Computed values

tetragonal NdVO4 in #141 by DFT-LDA => highest phonon at Γ with LO-TO splitting 961 cm⁻¹